First-principles data

Q: What does r²SCAN+rVV10 give for a Si substitutional on Sn in D019 Fe$_3$Sn (25% Si doping)?
A: The near-Fermi-level density of states (DOS, window half-width ≈ 0.4 eV) is 0.548 states/eV per atom, the degree of spin polarisation around E$_F$ is -30.57 %, the total spin moment m$_s$ of the cell is 30.85 μ_B and the maximum local spin moment is 2.733 μ_B.

Q: What does optPBE-vdW give for a Co substitutional on Ni in intermetallic ScRhNiZn (F$\bar{4}$3m) (1-in-8 replacement) (remark: doubtful)?
A: The near-Fermi-level density of states (DOS, window half-width ≈ 0.4 eV) is 0.407 states/eV per atom.

Task: estimate the DFT-HSE06 result for Re substituting for Nb in A15 Nb3Si (Pm-3n) (1 in 24) (remark: doubtful: the cell isn't fully relaxed).
Answer: near-Fermi-level density of states (DOS, window half-width ≈ 0.4 eV) 0.780 states/eV per atom

Q: What does DFT-PBEsol give for MoW3Au8 (Imm2)?
A: The near-Fermi-level density of states (DOS, window half-width ≈ 0.4 eV) is 0.760 states/eV per atom and the ΔH$_{mix}$ relative to MoAu$_2$ (Cmcm) and WAu$_2$ (Cmcm) is -1.613 meV atom⁻¹.